DFT results

## SrCa(CO3)2 in Pmc21
r2SCAN results
remark: signs depend on the cell's orientation
Pockels coefficient r23: -1.44 pm/V
Pockels coefficient r42: -1.18 pm/V
Pockels coefficient r13: 1.02 pm/V
Pockels coefficient r51: 0.98 pm/V
Pockels coefficient r33: 0.14 pm/V

## KNO2 in Cm
r2SCAN results
remark: signs depend on the cell's orientation
Pockels coefficient r53: 0.50 pm/V
Pockels coefficient r31: 0.42 pm/V
Pockels coefficient r33: -0.42 pm/V
Pockels coefficient r51: 0.29 pm/V